First-principles data

Zn2Ge3O8 [P4_332, cubic]
functional: HSE06
calculated band-gap energy: 4.6 eV

Ca4SnTe5 [I4/mmm, tetragonal]
functional: HSE06
calculated band-gap energy: 1.0 eV

CdNpI6 [P-31m, trigonal]
functional: HSE06
calculated band-gap energy: 1.9 eV

zirconium tin carbide MAX phase
functional: HSE06
calculated band-gap energy: 0.0 eV